{"formula": "isolated neutral Ne–In atom pair", "case": "lowest electronic state found", "xc": "scalar-relativistic r2SCAN", "highest occupied orbital energy (0.5 Å apart) [eV]": -4.21, "highest occupied orbital energy (0.6 Å apart) [eV]": -4.11, "highest occupied orbital energy (0.7 Å apart) [eV]": -3.85, "highest occupied orbital energy (0.8 Å apart) [eV]": -3.64, "highest occupied orbital energy (0.9 Å apart) [eV]": -3.60, "highest occupied orbital energy (1 Å apart) [eV]": -3.92}
{"formula": "gas-phase dissociative ionization e⁻ + GaCl(NMe3) → GaCl⁺ + NMe3 + 2 e⁻", "xc": "PBE0-D3(BJ)//ωB97X-D3(BJ)", "remark": "not checked against measurements", "thermochemical threshold energy at 0 K [eV]": 10.41}
{"formula": "the aqueous cleavage of the Si-N bond of Si(SiH3)(NH2)2-NHSiH3 (a cluster model of silicon-rich nitride) by HF with H3O⁺", "case": "3 further explicit waters, etchant at 1 mol/L, its parts already together, associative path", "xc": "ωB97M-V/C-PCM//B3LYP-D4", "remark": "this method missed its lab check; probably overstates the barrier, as another protonated group would leave first; ωB97M-V's Si-N barriers are far below those from measured etch rates", "Gibbs energy barrier at 25 °C (largest rise from the reactants or any minimum reached first) [kJ/mol]": 45.2, "log10 of the Eyring rate per bond in s⁻¹ (25 °C, 1 mol/L of preassociated etchant)": 4.9}
{"formula": "amorphous SiO₂ network", "case": "reaction Si-O + H2 → Si-H + H-O of one molecule with one Si-O bond, at one 1.62 Å bond picked for a low transition state, with the attacked Si bonded to 4 O, and the leaving O to 2 Si at an angle of 132° to the bond", "xc": "rev-vdW-DF2 on r2SCAN+rVV10 geometries", "remark": "the same calculation in r2SCAN+rVV10 missed its lab check on reaction energies; a learned potential made the glass", "reaction energy (from the free gas and the empty glass, negative if favourable) [eV]": 0.41}
{"formula": "gas-phase reaction SiH(NMe2)3 + H2O → Si(NMe2)3(OH) + H2", "xc": "PBE0-D3(BJ)", "magnitude of the transition state's imaginary frequency [cm-1]": 948, "O-H distance in the transition state (breaking bond) [Å]": 1.102, "Si-H distance in the transition state (breaking bond) [Å]": 1.774, "H-H distance in the transition state (forming bond) [Å]": 1.151, "Si-O distance in the transition state (forming bond) [Å]": 1.926}
{"formula": "amorphous In-Ga-Zn-O (In:Ga:Zn = 5:1:6)", "case": "In atom (bonded to 5 O at 2.09 to 2.18 Å), defect-free, quenched sample 1", "xc": "LAK on r2SCAN geometries", "remark": "such values missed their lab check, which had only other elements; a learned potential made the glass", "quadrupole coupling C_Q of ¹¹⁵In [MHz]": 118}
{"formula": "amorphous In-Ga-Zn-O (In:Ga:Zn = 4:2:3)", "case": "H atom (neighbours In at 1.74 Å (which has 4 O), In at 2.38 Å (6 O); nearest O at 2.38 and 2.73 Å) at interstitial H (charge -1; as H on metal; nearest metals In at 1.7 Å, In at 2.4 Å, In at 3.1 Å, Zn at 3.3 Å and Zn at 3.6 Å)", "xc": "LAK on r2SCAN geometries", "remark": "such values missed their lab check, which had only other elements; a learned potential made the glass; usually not the lowest form at this charge", "quadrupole coupling C_Q of ²H [MHz]": 0.057, "field-gradient asymmetry η": 0.25}
{"formula": "H atom adsorbed on an otherwise clean α-MoO₃(010) slab", "case": "coverage 0.77 per nm²", "xc": "r2SCAN+rVV10", "shortest bond from adsorbate H to surface O [Å]": 0.97}